{"formula": "rhombohedral CaAg2Ga(10-10)", "sg": "R-3m, #166", "case": "film thickness 6.5 Å", "xc": "hybrid DFT (HSE06)", "E_vac − E_F [eV]": 3.3}
{"formula": "cubic Rh2NiAl(110)", "sg": "Fm-3m, #225", "case": "film thickness 10.4 Å", "xc": "DFT (r2SCAN)", "E_vac − E_F [eV]": 4.8}
{"formula": "orthorhombic Ti2ZnGe3(010)", "sg": "Amm2, #38", "case": "film thickness 9.1 Å", "xc": "DFT (r2SCAN)", "E_vac − E_F [eV]": 4.7}
{"formula": "Ti4CuSi4", "sg": "C2/m", "case": "(010) surface, 5.4 Å film", "xc": "DFT-LDA", "E_vac − E_F [eV]": 4.0}
{"formula": "monoclinic La2RhGa(010)", "sg": "P21/m, #11", "case": "film thickness 3.9 Å", "xc": "DFT (PBEsol)", "E_vac − E_F [eV]": 3.1}
{"formula": "hexagonal BaPt2In(10-10)", "sg": "P63/mmc, #194", "case": "film thickness 12.0 Å", "xc": "DFT (PBEsol)", "E_vac − E_F [eV]": 3.6}
{"formula": "Pt2S3Se", "case": "V substituting for Pt (site 3 of 3) in a sheet, 1 in 12", "xc": "DFT (PBEsol)", "E_vac − E_F [eV]": 5.5}
{"formula": "tetragonal La4PdAg3(110)", "sg": "P4/mmm, #123", "case": "film thickness 7.9 Å", "xc": "AM05", "E_vac − E_F [eV]": 2.2}
{"formula": "tetragonal TiTa4Mo5(110)", "sg": "P4/mmm, #123", "case": "film thickness 9.0 Å", "xc": "HSE03", "E_vac − E_F [eV]": 4.7}
{"formula": "TiCoGa2", "case": "slab cut parallel to the (001) plane, film thickness ~9 Å, plane indexed on the ordered lattice, In replacing the outermost Ga atoms", "xc": "DFT (r2SCAN)", "E_vac − E_F [eV]": 3.9}
{"formula": "L12 FePd3(311)", "case": "film thickness 4.6 Å", "xc": "HSE03", "remark": "doubtful: the cells may be in different spin or electronic states, so their differences needn't come from the stated change", "E_vac − E_F [eV]": 4.7}
{"formula": "tetragonal La4YSn3(100)", "sg": "I4/mcm, #140", "case": "film thickness 12.4 Å", "xc": "hybrid DFT (HSE06)", "E_vac − E_F [eV]": 3.1}
{"formula": "tetragonal TiMnRh2(110)", "sg": "P4/mmm, #123", "case": "film thickness 8.7 Å", "xc": "DFT-LDA", "E_vac − E_F [eV]": 4.9}
{"formula": "orthorhombic NbRuP(010)", "sg": "Pnma, #62", "case": "film thickness 3.7 Å", "xc": "DFT (r2SCAN)", "E_vac − E_F [eV]": 4.5}
{"formula": "IrSbAs", "case": "(001) film, about 9 Å thick (on the ordered crystal's own axes), with P for the outermost As", "xc": "DFT (PBEsol)", "E_vac − E_F [eV]": 4.8}
{"formula": "hexagonal RhAl3(0001)", "sg": "P63/mmc, #194", "case": "film thickness 15.5 Å", "xc": "hybrid DFT (HSE06)", "E_vac − E_F [eV]": 4.0}
{"formula": "cubic MgScRhPd(110)", "sg": "F-43m, #216", "case": "film thickness 8.9 Å", "xc": "DFT (r2SCAN)", "E_vac − E_F [eV]": 4.0}
{"formula": "monoclinic V2MoS6", "sg": "C2/m, #12", "case": "ultrathin sheet, 1 layer thick", "xc": "vdW-DF2", "E_vac − E_F [eV]": 5.8}
{"formula": "tetragonal Ti3Nb2(001)", "sg": "I4/mmm, #139", "case": "film thickness 21.8 Å", "xc": "DFT (r2SCAN)", "E_vac − E_F [eV]": 3.4}
{"formula": "ditungsten trinitride", "case": "N-site S (3-fold site) in a sheet, site fraction 1/21", "xc": "DFT (PBEsol)", "remark": "doubtful", "E_vac − E_F [eV]": 7.0}
{"formula": "AuIn3", "case": "(100) film, about 10 Å thick, with Cu for the outermost In", "xc": "DFT (r2SCAN)", "remark": "doubtful: the cells may differ in a second way, such as a distortion that only some of them made, so their differences needn't come from the stated change", "E_vac − E_F [eV]": 4.3}
{"formula": "MoRu2Ni2", "sg": "I4mm", "case": "(110) surface, 3.7 Å film", "xc": "hybrid DFT (HSE06)", "E_vac − E_F [eV]": 4.7}
{"formula": "NiAu2In", "case": "slab cut parallel to the (100) plane, ~8 Å thick ({110} of the parent tetragonal lattice)", "xc": "DFT (PBEsol)", "E_vac − E_F [eV]": 4.8}
{"formula": "CaPtAl2", "case": "(11-20) film, about 9 Å thick (on the ordered crystal's own axes), with Mg for the outermost Al", "xc": "HISS", "E_vac − E_F [eV]": 3.6}